DFT results

Q: What does HSE06 give for the orthorhombic YAlS3 (121) surface in Pnma, no. 62 (outermost layer S (out of 3 S), subsurface 2 S (out of 3 S) and S, from the bulk band edges)?
A: The CBM depth below vacuum is 3.4 eV.

Task: estimate the HSE06 result for a (10-14)-oriented surface of natrotantite (Na2Ta4O11) (outermost layer O, subsurface Na, from the bulk band edges).
Answer: CBM depth below vacuum 3.3 eV

Task: estimate the HSE06 result for the (11-20) surface of ternary skutterudite Rh2Ge3Se3 in R-3 (ending in Ge over Ge2Se2, from the bulk band edges).
Answer: CBM depth below vacuum 3.8 eV

Task: estimate the HSE06 result for the trigonal CsCu3S2 (0001) surface in P-3m1, no. 164 (outermost layer a half layer of Cs, subsurface S, from the bulk band edges).
Answer: CBM depth below vacuum 0.8 eV

Task: estimate the HSE06 result for the (10-10) surface of KNbS2 in P63/mmc (ending in S over KNb, from the bulk band edges).
Answer: CBM depth below vacuum 2.1 eV

Q: What does HSE06 give for the cubic Mg3CdTe4 (110) surface in P-43m, no. 215 (outermost layer Mg2Te2, subsurface MgCdTe2, from the bulk band edges)?
A: The CBM depth below vacuum is 3.4 eV.

Q: What does HSE06 give for the orthorhombic SnWO4 (100) surface (outermost layer 2 O, subsurface 2 O and W, from the bulk band edges)?
A: The CBM depth below vacuum is 4.1 eV.

Task: estimate the HSE06 result for the cubic Ca3PI3 (100) surface in I4_132, no. 214 (outermost layer Ca, subsurface CaPI3, from the bulk band edges).
Answer: CBM depth below vacuum 2.4 eV

Q: What does r2SCAN+U give for the rhombohedral SrMn(SeO4)2 (2-1-112) surface in R-3, no. 148 (outermost layer 2 O (out of SrMn(SeO4)2), subsurface SrMnSe2O6 (out of SrMn(SeO4)2) and SrMn(SeO4)2, from the bulk band edges)?
A: The CBM depth below vacuum is 4.3 eV.

Task: estimate the HSE06 result for the rhombohedral GaRhO3 (0001) surface in R-3, no. 148 (outermost layer Ga, subsurface 3 O, from the bulk band edges).
Answer: CBM depth below vacuum 3.5 eV

Task: estimate the r2SCAN result for the monoclinic Sr6Sc2Al4O15 (100) surface in C2, no. 5 (outermost layer O, subsurface O and SrScO, from the bulk band edges).
Answer: CBM depth below vacuum 1.5 eV

Task: estimate the r2SCAN+rVV10 result for the (01-12) surface of Cs3Tl2Cl9 in R-3c (ending in half a plane of CsCl over 2 Cl, from the bulk band edges).
Answer: CBM depth below vacuum 4.7 eV

Task: estimate the HSE06 result for the (110) surface of In2Si2O7 in Fd-3m (ending in half a plane of InSi over 2 O, from the bulk band edges).
Answer: CBM depth below vacuum 3.4 eV

Task: estimate the r2SCAN result for the monoclinic Ba4Mg(CN2)4F2 (001) surface in P2_1/c, no. 14 (outermost layer BaN2, subsurface C, from the bulk band edges).
Answer: CBM depth below vacuum 0.2 eV

Q: What does HSE06 give for the trigonal LaCuZnP2 (10-12) surface in P3m1, no. 156 (outermost layer P, subsurface Zn, from the bulk band edges)?
A: The CBM depth below vacuum is 3.8 eV.

Q: What does r2SCAN give for the monoclinic ThTi2O6 (110) surface in C2/c, no. 15 (outermost layer O, subsurface O and ThTiO, from the bulk band edges)?
A: The CBM depth below vacuum is 3.1 eV.